According to r2SCAN meta-GGA, PuSc₃Li₄Se₈ (R-3m) has a calculated Eg of 0.7 eV.

According to HSE06 hybrid DFT, cubic PbBaO₃ has a calculated Eg of 0.0 eV.

At the r2SCAN meta-GGA level, Zr3C2N (I4/mmm) shows a calculated Eg of 0.0 eV.

According to r2SCAN meta-GGA, UNa₆O₆ (R-3) has a calculated Eg of 2.6 eV.

At the HSE06 hybrid DFT level, Pr₂H₂Br₃Cl (P3m1) (remark: 4f levels left out) shows a calculated Eg of 4.7 eV.

At the HSE06 hybrid DFT level, Mn₂MgAg₂O₆ (R-3) shows a calculated Eg of 2.6 eV.

At the r2SCAN meta-GGA level, Sn₄CuPdBa₂ (Amm2) shows a calculated Eg of 0.0 eV.

According to HSE06 hybrid DFT, ZnPuF₆·3H₂O (C2/c) has a calculated Eg of 4.0 eV.